Calculations on a single gas-phase pair of neutral Mn and Sr atoms (pair energy minus the sum of the isolated-atom energies, lowest state found) with scalar-relativistic LDA (remark: not checked against measurements) yield an interatomic potential energy U(r) at r = 0.25 Å of 9782.2 eV, an interatomic potential energy U(r) at r = 0.3 Å of 6481.9 eV, an interatomic potential energy U(r) at r = 0.35 Å of 4333.6 eV, an interatomic potential energy U(r) at r = 0.4 Å of 2976.8 eV, an interatomic potential energy U(r) at r = 0.45 Å of 2128.1 eV and an interatomic potential energy U(r) at r = 0.5 Å of 1562.5 eV.
With LDA, we obtain for wurtzite AlN co-doped with Zn (6.25% of cation sites) and Mo (2.08% of cation sites) (single-domain, fully relaxed Al44Zn3MoN48 supercell, one special quasi-random structure) (remark: not checked against measurements) a piezoelectric modulus e33 of 1.73 C m⁻², a piezoelectric modulus e31 of -0.67 C m⁻², a piezoelectric modulus e15 of -0.34 C m⁻² and an effective piezoelectric stress coefficient e31,f of a clamped film of -1.25 C m⁻².
With PBEsol, we obtain for lanthanum-doped wurtzite Al0.67Sc0.33N (8.33% of cation sites) ((0001) film, +2% epitaxial strain, one Al28Sc16La4N48 SQS supercell) (remark: not checked against measurements) a stiffened longitudinal acoustic velocity along c of 7.65 km/s.
Calculations on a Si vacancy defect (v_Si) in CaF2-type cobalt disilicide with RPBE (remark: not checked against measurements) yield an elastic dipole P, with Pij = P δij (positive for expansion of the host) of -5.1 eV.
Calculations on an isolated pair of neutral Xe and Pt atoms (lowest electronic state found, classical scattering by the repulsive part of the potential, by centre-of-mass energy) with scalar-relativistic MP2 (remark: not checked against measurements) yield a cross section for momentum transfer at an energy of 100 eV of 5.77 Å², a cross section for momentum transfer at an energy of 300 eV of 3.88 Å², a cross section for momentum transfer at an energy of 1000 eV of 2.28 Å² and a cross section for momentum transfer at an energy of 3000 eV of 1.27 Å².
Calculations on the gas-phase reaction GeCl3(NHEt) → GeCl3(NH2) + C2H4 with PBE0-D3(BJ) (remark: not checked against measurements) yield a ΔH‡ (298 K), one step of 290.7 kJ/mol and a single-step entropy of the transition state relative to the reactants at 298 K and 1 bar of 7 J/(mol K).
With r²SCAN, we obtain for Ti2Be17 in R-3m (r2SCAN structure) a ballistic-limit conductance per cross-sectional area, current crossing the (0001) plane of 0.410 ×10¹⁵ S/m², a ballistic-limit conductance per cross-sectional area, current crossing the (10-10) plane of 0.436 ×10¹⁵ S/m², a ballistic-limit conductance per cross-sectional area, current crossing the (11-20) plane of 0.428 ×10¹⁵ S/m² and a ballistic-limit conductance per cross-sectional area, current crossing the (10-11) plane of 0.426 ×10¹⁵ S/m².
With HSE06 on r²SCAN geometries, we obtain for an In atom (bonded to 4 O and 1 H; to 5 O without the defect; 2.10 Å from the defect) at an O vacancy holding one H (charge +1; as H on metal; the missing O was bonded to 3 In; nearest metals In at 2.1 Å, In at 2.1 Å, In at 2.6 Å, In at 3.3 Å and Zn at 3.5 Å) in amorphous indium gallium zinc oxide with an atomic ratio of In:Ga:Zn = 2:1:2 (remark: such values missed their lab check, which had only other elements; a learned potential made the glass; the sign means little, as η is near 1) a ¹¹⁵In nuclear quadrupole coupling constant (C_Q) of 117 MHz.
With r²SCAN+rVV10, we obtain for a Ru atom (bonded to 4 O, and to Ru of the surface) of intact adsorbed RuO4 on pristine Ru(0001) (at a coverage of 0.99/nm²) (remark: partly dissociated, with a bond stretched by over 18%; at best metastable, as a reacted form is lower) a minimum Ru–O bond length of 1.67 angstrom, a Ru-O bond length (max) of 2.13 angstrom, a d(Ru–Ru) to the surface of 2.41 angstrom and a z coordinate relative to the highest non-hydrogen atom of the slab without adsorbate of 2.1 angstrom.
Calculations on gaseous Bi(NH2)3 (name: triamidobismuth) with ωB97M-V//ωB97X-D3(BJ) (remark: not checked against measurements; the ion is at best metastable) yield an anion vertical detachment energy of 1.07 eV.
Calculations on a wurtzite-phase Al0.67Sc0.33N(0001) layer between two platinum (001) contacts held at the same potential (single-domain film of 8 cation layers, minority cations ordered in zigzag chains, sharp interfaces, fcc Pt electrodes strained to the film lattice) with PBEsol on r²SCAN+rVV10 geometries (remark: not checked against measurements; the electrode is strained by up to 5.8%) yield a normal component of the electric field within the film (negative if directed against the polarisation) of 1.1 MV/cm.
With harmonic transition-state theory on RPBE//rev-vdW-DF2, we obtain for the elementary step AlClI* → AlI* + Cl* at the Al/Rh-terminated (110) surface of RhAl (remark: a lower path, on which other bonds change too, may exist) a log10(k_rev/s⁻¹) at 300 °C, per site at unit coverages of 9.1.
Calculations on an extra K atom in organosilicate glass (SiCOH) with two methyl groups to three Si (charge +1, Fermi level at mid-gap, mean over cells' lowest sites) with HSE06 on r²SCAN geometries (remark: not checked against measurements; the glass is a bond-switching model) yield an incorporation energy relative to an isolated K atom of -2.86 eV.
With LAK + Landauer transport, we obtain for C at 12.3 atoms per nm² sandwiched by MnP-type NiSi(010) on either side (layers listed bottom to top, close-packed directions aligned) (remark: the same calculation in r2SCAN missed its lab check on sharp joins of pure metals; an idealized interface; a lower structure may exist) a RA of 2.24 fΩ m², an average probability of electron reflection of 55.4 % and a ballistic Landauer conductance per unit area of 0.2473 ×10¹⁵ S/m².
With r²SCAN ΔSCF on r²SCAN+rVV10 geometries, we obtain for a surface Ga atom (bonded to 3 O, and to N of the adsorbate; 1.0 Å below the adsorbate-free surface's top heavy atom) beside reacted Ta(NMe2)5 (split into C8H24N4Ta (on Ga and O) and C2H6N (on Ga)) on bare amorphous InGaZnO4 substrate (at a coverage of 0.86/nm²) (remark: its lab check passed, but had no case like this; one small patch, and a learned potential made the glass; other products may be lower) a Ga 2p3/2 CLS relative to the substrate component of 0.35 eV, an initial-state contribution to the substrate-referenced gallium 2p3/2 binding-energy shift of 0.27 eV and a final-state relaxation term in BE(Ga 2p3/2) − BE(substrate Ga 2p3/2) of 0.08 eV.
With HSE06, we obtain for a Cr–Ge defect pair (Cr_i–Ge_Si) in silicon-I (charge +1, spin 5/2, about C2v symmetry, nucleus: Cr with 9 Si at 2.47 to 2.76 Å and 1 Ge at 2.78 Å, part of the defect and with the most spin) (remark: transition-metal guests' couplings missed their lab check; the orbital term is left out, and may be large) a ⁵³Cr hyperfine tensor eigenvalue with the smallest absolute value of 17.7 MHz, an intermediate-magnitude principal value of the ⁵³Cr hyperfine tensor of 18.0 MHz, a ⁵³Cr A-tensor principal component of largest magnitude of 18.0 MHz and a core-electron part of the ⁵³Cr isotropic HFCC of 42.7 MHz.